Computed values

[r2SCAN on HSE06 geometries] MgO (space group Fm-3m), Tc on Mg's site, charge +1, spin 1, about D4h symmetry, nucleus: O with 6 Mg at 2.07 to 2.12 Å, 4.69 Å from the atom with the most spin, mean of 16 alike: nuclear quadrupole coupling constant of ¹⁷O = -0.10 MHz, spin density integrated over the atom's Voronoi cell = 0.001 electrons
[r2SCAN on HSE06 geometries] InGaZnO4 (space group P2/m), W-for-Ga substitution (WGa), Ga and Zn ordered in rows, charge +1, spin 1, about Cs symmetry, nucleus: O with 1 W at 2.03 Å and 3 In at 2.21 to 2.26 Å, 2.03 Å from the atom with the most spin: nuclear quadrupole coupling constant of ¹⁷O = -0.76 MHz, spin density integrated over the atom's Voronoi cell = 0.097 electrons
[r2SCAN on HSE06 geometries] theta-Al2O3, F-F pair (FO–FO), charge -1, spin 1/2, on the O site with 3 Al at a mean 1.83 Å and the O site with 3 Al at a mean 1.79 Å, about C1 symmetry, nucleus: O with 3 Al at 1.75 to 1.90 Å, 3.06 Å from the atom with the most spin: nuclear quadrupole coupling constant of ¹⁷O = 2.55 MHz, spin density integrated over the atom's Voronoi cell = 0.039 electrons
[r2SCAN on HSE06 geometries] monoclinic Ga2O3, S-vacancy pair (SO–VO), charge +1, spin 1/2, on the O site with 3 Ga at a mean 1.91 Å and the O site with 3 Ga at a mean 1.91 Å, about C1 symmetry, nucleus: O with 3 Ga at 1.84 to 1.95 Å, 1.86 Å from the atom with the most spin (remark: this charge is never the stable one): nuclear quadrupole coupling constant of ¹⁷O = 6.55 MHz, spin density integrated over the atom's Voronoi cell = 0.069 electrons
[PBEsol on HSE06 geometries] HfZrO4 (space group Pc), W-for-Hf substitution (WHf), polar orthorhombic phase, Hf and Zr in alternate (001) planes, charge -2, spin 1, about C1 symmetry, nucleus: O with 2 Zr at 2.12 to 2.24 Å, 1 W at 2.18 Å and 1 Hf at 2.24 Å, 2.18 Å from the atom with the most spin (remark: this charge is never the stable one; the sign means little, as η is near 1): nuclear quadrupole coupling constant of ¹⁷O = 1.33 MHz
[r2SCAN on HSE06 geometries] HfSiO4 (space group I41/amd), P on Si's site next to a vacancy of Hf, charge 0, spin 1/2, about C1 symmetry, nucleus: O with 1 Si at 1.63 Å and 2 Hf at 2.11 to 2.26 Å, 2.85 Å from the atom with the most spin (remark: this charge is never the stable one): nuclear quadrupole coupling constant of ¹⁷O = 2.66 MHz, spin density integrated over the atom's Voronoi cell = 0.018 electrons
[r2SCAN on HSE06 geometries] baddeleyite-type HfO2, Sn-W pair (SnHf–WHf), charge -1, spin 1/2, about C1 symmetry, nucleus: O with 1 W at 2.12 Å, 2 Hf at 2.14 to 2.21 Å and 1 Sn at 2.38 Å, 2.12 Å from the atom with the most spin (remark: this charge is never the stable one; may be spin-contaminated): nuclear quadrupole coupling constant of ¹⁷O = -1.60 MHz, spin density integrated over the atom's Voronoi cell = -0.019 electrons
[r2SCAN on HSE06 geometries] Si2N2O (space group Cmc2_1), Mn-for-Si substitution (MnSi), charge 0, spin 3/2, about C1 symmetry, nucleus: O with 1 Si at 1.62 Å and 1 Mn at 1.77 Å, 1.77 Å from the atom with the most spin: nuclear quadrupole coupling constant of ¹⁷O = -3.40 MHz, spin density integrated over the atom's Voronoi cell = 0.098 electrons
[r2SCAN on HSE06 geometries] wurtzite ZnO (space group P63mc), Rh on Zn's site, charge 0, spin 3/2, about C3v symmetry, nucleus: O with 4 Zn at 1.96 to 1.98 Å, 4.99 Å from the atom with the most spin, mean of 3 alike: nuclear quadrupole coupling constant of ¹⁷O = 0.24 MHz, spin density integrated over the atom's Voronoi cell = 0.003 electrons
[r2SCAN on HSE06 geometries] monoclinic ZrO2, Mn-for-Zr substitution (MnZr), charge -2, spin 5/2, about C1 symmetry, nucleus: O with 3 Zr at 2.10 to 2.21 Å and 1 Mn at 2.33 Å, 2.33 Å from the atom with the most spin: nuclear quadrupole coupling constant of ¹⁷O = 0.46 MHz, spin density integrated over the atom's Voronoi cell = 0.040 electrons
[r2SCAN on HSE06 geometries] anatase TiO2 (space group I41/amd), Al on Ti's site next to Y on Ti's site, charge -1, spin 1/2, about Cs symmetry, nucleus: O with 1 Al at 1.89 Å and 2 Ti at 1.89 to 1.99 Å, 2.64 Å from the atom with the most spin, mean of 2 alike (remark: this charge is never the stable one): nuclear quadrupole coupling constant of ¹⁷O = -0.92 MHz, spin density integrated over the atom's Voronoi cell = 0.043 electrons
[r2SCAN on HSE06 geometries] zircon (ZrSiO4), La-for-Zr substitution (LaZr), charge +1, spin 1, about C1 symmetry, nucleus: O with 1 Si at 1.66 Å and 2 Zr at 2.20 to 2.30 Å, 2.26 Å from the atom with the most spin (remark: the defect's images may have set the spin's place; the sign means little, as η is near 1): nuclear quadrupole coupling constant of ¹⁷O = 3.82 MHz